Q: What does hybrid DFT (HSE06) give for Y5Ru2 (C2/c) (r2SCAN structure, axes b < c < a)?
A: The mean Fermi velocity is 2.61 ×10⁵ m/s.

Task: estimate the DFT (r2SCAN) result for ZrTe$_{3}$ (zirconium tritelluride) (No. 11) (r2SCAN structure, axes b < a < c) (remark: without dispersion, so weakly bound layers or chains may lie too far apart).
Answer: mean Fermi velocity 5.23 ×10⁵ m/s

Task: estimate the hybrid DFT (HSE06) result for α-ThSi2-type lanthanum disilicide (r2SCAN structure).
Answer: mean Fermi velocity 8.44 ×10⁵ m/s

Task: estimate the DFT (PBEsol) result for Mg5Tl2 (Ibam) (r2SCAN structure, axes c < a < b).
Answer: mean Fermi velocity 8.69 ×10⁵ m/s

Q: What does r2SCAN with spin–orbit coupling give for Sc$_{3}$TlC (No. 221) (r2SCAN structure) (remark: its Fermi surface is small, so slight doping could change this greatly)?
A: The mean Fermi velocity is 1.78 ×10⁵ m/s.

Task: estimate the DFT (r2SCAN) result for Ba$_{3}$Pb$_{5}$ (No. 63) (r2SCAN structure, axes b < a < c).
Answer: mean Fermi velocity 3.75 ×10⁵ m/s

Task: estimate the r2SCAN with spin–orbit coupling result for NbRh (No. 10) (r2SCAN structure, axes b < a < c) (remark: the lattice has imaginary phonons at 295 K in one or more functionals).
Answer: mean Fermi velocity 4.66 ×10⁵ m/s

Task: estimate the DFT (r2SCAN) result for Heusler Ni$_{2}$ZrIn (No. 225) (r2SCAN structure).
Answer: mean Fermi velocity 3.82 ×10⁵ m/s

Q: What does hybrid DFT (HSE06) give for shandite-type Rh$_{3}$Pb$_{2}$Se$_{2}$ (r2SCAN structure)?
A: The mean Fermi velocity is 4.74 ×10⁵ m/s.

Q: What does hybrid DFT (HSE06) give for LiSrGe$_{2}$ (No. 62) (r2SCAN structure, axes b < a < c)?
A: The mean Fermi velocity is 7.12 ×10⁵ m/s.

Task: estimate the DFT (r2SCAN) result for beta-Mn-type Mo$_{3}$Al$_{2}$C (r2SCAN structure).
Answer: mean Fermi velocity 2.24 ×10⁵ m/s

Q: What does DFT (PBEsol) give for PdSn4 (Ccce) (r2SCAN structure, axes c < a < b)?
A: The mean Fermi velocity is 8.00 ×10⁵ m/s.

Task: estimate the DFT (r2SCAN) result for Y$_{3}$Ru (No. 62) (r2SCAN structure, axes c < a < b).
Answer: mean Fermi velocity 2.50 ×10⁵ m/s

Q: What does r2SCAN with spin–orbit coupling give for Rh$_{5}$Ge$_{3}$ (No. 55) (r2SCAN structure, axes c < a < b)?
A: The mean Fermi velocity is 2.49 ×10⁵ m/s.

Task: estimate the DFT (r2SCAN) result for Pd$_{3}$Tl$_{2}$Se$_{2}$ (No. 166) (r2SCAN structure).
Answer: mean Fermi velocity 4.21 ×10⁵ m/s

Q: What does hybrid DFT (HSE06) give for CsCl-type OsAl (r2SCAN structure)?
A: The mean Fermi velocity is 9.37 ×10⁵ m/s.

Q: What does DFT (PBEsol) give for LuAgSn (No. 186) (r2SCAN structure)?
A: The mean Fermi velocity is 6.08 ×10⁵ m/s.

Q: What does r2SCAN with spin–orbit coupling give for hexagonal ScRuSi (r2SCAN structure)?
A: The mean Fermi velocity is 4.44 ×10⁵ m/s.

Task: estimate the LAK result for shandite-type Ni$_{3}$Sn$_{2}$S$_{2}$ (No. 166) (r2SCAN structure).
Answer: mean Fermi velocity 4.96 ×10⁵ m/s

Task: estimate the r2SCAN with spin–orbit coupling result for Zr$_{2}$SbP (No. 194) (r2SCAN structure).
Answer: mean Fermi velocity 4.69 ×10⁵ m/s

Q: What does DFT (r2SCAN) give for Pt$_{5}$Bi$_{8}$I$_{3}$ (No. 12) (r2SCAN structure, axes b < c < a) (remark: without dispersion, so weakly bound layers or chains may lie too far apart)?
A: The mean Fermi velocity is 5.00 ×10⁵ m/s.

Task: estimate the DFT (PBEsol) result for LaNiC2 (Amm2) (r2SCAN structure, axes a < b < c).
Answer: mean Fermi velocity 3.18 ×10⁵ m/s

Q: What does LAK give for YNiAl$_{4}$ (No. 63) (r2SCAN structure, axes a < c < b)?
A: The mean Fermi velocity is 6.63 ×10⁵ m/s.

Task: estimate the LAK result for BaCu$_{4}$As$_{2}$ (No. 166) (r2SCAN structure).
Answer: mean Fermi velocity 5.70 ×10⁵ m/s